First-principles data

Si(NH₂)₂(OH)–NH₂ in an aqueous environment, starting structure, before any attack on the bond at the dash; B3LYP-D4/C-PCM; Si-N distance (bond to the leaving group): 1.707 Å
hydrolysis of the Si-Si bond in SiH(OH)₂-SiH₃ (a cluster model of silicon) in aqueous solution, direct mechanism in pure water, no adduct, 3 extra explicit H2O; PBE0-D3(BJ)/SMD//B3LYP-D4 (remark: this method missed its lab check); Gibbs energy of the reactant complex relative to the separated reactants (25 °C): 3.1 kJ/mol; Gibbs energy of the first transition state relative to the separated reactants (Si-O forms, Si-Si breaks and H transfer, 25 °C): 90.9 kJ/mol; Gibbs energy of the intermediate relative to the separated reactants (with the bond broken and a new group on the center, 25 °C): 65.8 kJ/mol; Gibbs energy of the product complex relative to the separated reactants (25 °C): -88.0 kJ/mol
isolated neutral Be–Zr atom pair, lowest electronic state found, classical scattering, repulsive part of the potential, vs. center-of-mass energy; scalar-relativistic ωB97M-V (remark: not checked against measurements); momentum-transfer cross section (at 100 eV): 2.26 Å²; momentum-transfer cross section (at 300 eV): 1.21 Å²; momentum-transfer cross section (at 1000 eV): 0.526 Å²; momentum-transfer cross section (at 3000 eV): 0.208 Å²
Al₀.₈₃Sc₀.₁₇N in the flat-layer P6_3/mmc-type hexagonal structure (planarity imposed), 16.7% of cation sites occupied by In, zero pressure, one Al₃₂Sc₈In₈N₄₈ SQS; LDA (remark: not checked against measurements); lattice constant a: 3.409 Å; lattice constant c: 4.332 Å
Si0.5Ge0.5(100)-(2×1), with one F on each dimer atom, etch step (*Ge)2(*SiF)GeF + F2(g) → (*Ge)(*SiF)GeF2 + *GeF (F2 breaking the Ge-Ge back bond), 1.22 nm² cell; RPBE//r2SCAN+rVV10 (remark: not checked against measurements; one random arrangement of the alloy); adsorption energy before reaction (negative if bound): 0.24 eV; reaction energy (from the separated reactants to the product): -4.94 eV
SO₂ on clean Rh(111), adsorbed without dissociation, 1.01/nm²; vdW-DF2 (remark: the same calculation in r2SCAN+rVV10 missed its lab check); adsorption energy (negative if bound): -1.13 eV
HfO₂ in the tetragonal P42/nmc structure with Ca replacing 3.12% of the cations, charge-balanced by vacancies on 1.56% of the O sites, in-plane cell vectors of the polar phase's (111) plane scaled by +1% biaxial strain, own orientation of lowest energy, one special quasi-random Hf₃₁CaO₆₃ cell; HSE06 on r2SCAN+rVV10 geometries (remark: the same calculation in r2SCAN+rVV10 missed its lab check; the tetragonal cell is distorted, and is tetragonal only on average); energy relative to the polar Pca21 film: 45.7 meV per formula unit
D019 Mg₃Sn, r2SCAN lattice parameters and atomic positions; HSE06 + Boltzmann transport with a constant mean free path (remark: not checked against measurements); transverse orbital magnetoresistance Δρ/ρ (averaged over three axes, with field times mean free path at 100 T nm): 2.9 %; transverse orbital magnetoresistance Δρ/ρ (averaged over three axes, with field times mean free path at 1000 T nm): 78 %; longitudinal orbital magnetoresistance Δρ/ρ (averaged over three axes, with field times mean free path at 100 T nm): 1.4 %; longitudinal orbital magnetoresistance Δρ/ρ (averaged over three axes, with field times mean free path at 1000 T nm): 25 %
reaction GeClI₃(g) + e⁻ → GeClI₂⁺(g) + I⁻(g) + e⁻; B2GP-PLYP-D3(BJ)//ωB97X-D3(BJ) (remark: not checked against measurements); thermochemical threshold energy at 0 K: 7.26 eV
porous methylated silica glass (SiCOH) containing two CH3 groups per three Si (modeled by Si₂₇C₁₈O₄₅H₅₄), reaction Si-CH3 + H2O → Si-OH + CH4 of one molecule with one Si-CH3 bond, TS at a single typical site (before reaction: bond length 1.84 Å, Si under attack with 3 O and 1 C neighbors, departing C with 3 H and 1 Si at 111°, 111° and 111° to the bond); r2SCAN+rVV10 (remark: the glass is a bond-switching model); Bader charge of the attacked Si: 3.20 e; Bader charge of the leaving C: -0.67 e; Bader charge of the molecule's O: -1.36 e; Bader charge of the transferred H: 0.47 e
bixbyite In2O3 [Ia-3], interstitial O next to interstitial O, charge +1, spin 1/2, about C1 symmetry, nucleus: In with 6 O at 2.09 to 2.23 Å, 2.2 Å from the atom with the most spin; HSE06 (remark: the isotropic part lacks core polarization); principal ¹¹⁵In hyperfine value (smallest in size): -30.1 MHz; principal ¹¹⁵In hyperfine value (middle in size): -31.3 MHz; principal ¹¹⁵In hyperfine value (largest in size): -33.7 MHz
gaseous SO2H2⁺, doublet, cation of: dihydridodioxosulfur; ωB97X-D3(BJ) (remark: the ion is at best metastable); highest Hirshfeld spin population on one O atom: 0.83; Hirshfeld spin population on each H atom: 0.05